DFT results

YHfNi2Al4 (space group Amm2), neutral Al-on-Ni antisite (next to 6 Al and 3 Hf), 32-atom cell, from the pure elements / HSE (remark: doubtful: it includes the strain energy of another functional's geometry) / formation enthalpy: 1.84 eV
Sb10Se3 (space group R-3m, no. 166), neutral antimony-site vacancy (VSb) (site 2 of 5), 52-atom simulation cell, Sb-rich chemical potentials / rVV10 / formation enthalpy: 1.51 eV
Zr3MoC2N2 (space group P1, no. 1), neutral nitrogen-site vacancy (VN) (next to 2 Mo and 4 Zr), vs. pure elements, 32 atoms/cell / PET-MAD-S 1.6 (machine-learned potential) / formation enthalpy: 2.30 eV
ZrPd12Bi3 (space group P4/mmm, no. 123), neutral palladium-site vacancy (VPd) (site 3 of 5), vs. pure elements, 32 atoms/cell / HSE (remark: doubtful: it includes the strain energy of another functional's geometry) / formation enthalpy: 1.14 eV
Ba8RhPtAg2 (space group P2/m, no. 10), neutral rhodium-on-silver antisite (RhAg), vs. pure elements, 24 atoms/cell / HSE (remark: doubtful: it includes the strain energy of another functional's geometry) / formation enthalpy: -0.24 eV
Ru3PtNi3Ge4 (space group P3m1, no. 156), neutral nickel-site vacancy (VNi) (site 3 of 3), vs. pure elements, 33 atoms/cell / HSE (remark: doubtful: it includes the strain energy of another functional's geometry) / formation enthalpy: 0.41 eV
Sc3RuGa2Al3 (space group P31m, no. 157), neutral aluminum-site vacancy (VAl), vs. pure elements, 27 atoms/cell / HSE (remark: doubtful: it includes the strain energy of another functional's geometry) / formation enthalpy: 2.88 eV
ZrPd5As (space group P4/mmm, no. 123), neutral arsenic-site vacancy (VAs), vs. pure elements, 28 atoms/cell / r²SCAN / formation enthalpy: 1.27 eV
Zr6MnSn2 (space group P-62m, no. 189), neutral manganese-on-tin antisite (MnSn), vs. pure elements, 27 atoms/cell / r²SCAN (remark: doubtful: the cells may be in different spin or electronic states, so their differences needn't come from the stated change) / formation enthalpy: 1.23 eV
IrGe4 (space group C2/c, no. 15), neutral iridium self-interstitial (Ir_i), 30-atom simulation cell, Ir-rich chemical potentials / PET-MAD-S 1.6 (machine-learned potential) / formation enthalpy: 0.79 eV
MgLaCu2Si2 (space group C2/m), neutral Mg vacancy, 24-atom cell, from the pure elements / PET-MAD-S 1.6 (machine-learned potential) / formation enthalpy: 1.64 eV
Zr2Ti2VC5 (space group R-3m, no. 166), neutral vanadium-on-titanium antisite, vs. pure elements, 40 atoms/cell / GGA-PBEsol / formation enthalpy: 0.98 eV
CdPo (space group F-43m), neutral Cd interstitial, 32-atom cell, Cd-rich / GGA-PBEsol / formation enthalpy: 1.29 eV
Ba2CdSb2 (space group Cmc21, no. 36), neutral barium self-interstitial (Ba_i), vs. pure elements, 30 atoms/cell / r²SCAN / formation enthalpy: 1.16 eV
Rb4KH5 (space group R-3m), neutral K interstitial, 40-atom cell, from the pure elements / r2SCAN+D4 / formation enthalpy: 2.45 eV
Fe4Pt3Pd (space group P4/mmm, no. 123), neutral interstitial hydrogen atom (H_i), vs. pure elements, 32 atoms/cell / PET-OMat-S (machine-learned potential) / formation enthalpy: 0.22 eV
Zn5S2SeTe2 (space group Cm, no. 8), neutral sulfur-site vacancy (VS) (site 1 of 2), vs. pure elements, 30 atoms/cell / GGA-PBEsol / formation enthalpy: 3.62 eV
Zr5Ti3N8 (space group P2/m, no. 10), neutral zirconium-on-titanium antisite (ZrTi) (site 2 of 3), vs. pure elements, 32 atoms/cell / HSE (remark: doubtful: it includes the strain energy of another functional's geometry) / formation enthalpy: -0.19 eV
Nb5WCN5 (space group Cm), neutral N vacancy (site 5 of 5), 36-atom cell, from the pure elements / GGA-PBEsol / formation enthalpy: 2.82 eV
SrPb3Ti4O12 (space group Amm2), neutral O interstitial, 40-atom cell, from the pure elements / r²SCAN / formation enthalpy: 1.55 eV
Y8Pt3PSe4 (space group R-3m, no. 166), neutral selenium-site vacancy (VSe) (site 2 of 2), vs. pure elements, 32 atoms/cell / PET-OMAD-S (machine-learned potential) / formation enthalpy: 4.23 eV
LaF2I (space group R-3m, no. 166), neutral iodine-site vacancy (VI), vs. pure elements, 32 atoms/cell / SevenNet-0+D3(BJ) (machine-learned potential) / formation enthalpy: 2.89 eV
Ge3P4 (space group P-43m, no. 215), neutral interstitial copper atom (Cu_i), 28-atom simulation cell, Ge-rich chemical potentials / DFT-LDA (remark: doubtful: it includes the strain energy of another functional's geometry) / formation enthalpy: -1.02 eV
Ti2Al (space group P-62m, no. 189), neutral titanium-on-aluminum antisite (TiAl), 36-atom simulation cell, Al-rich chemical potentials / HSE (remark: doubtful: it includes the strain energy of another functional's geometry) / formation enthalpy: 1.01 eV